Simulation summary

Ru2NiAl3 (space group P4/mmm, tetragonal) by PBEsol+DMFT => largest paramagnetic-state d-shell local moment at long times 0.101 μ_B, largest instantaneous d-shell magnetic moment 1.370 μ_B, ratio of the quasiparticle effective mass to the band mass 1.170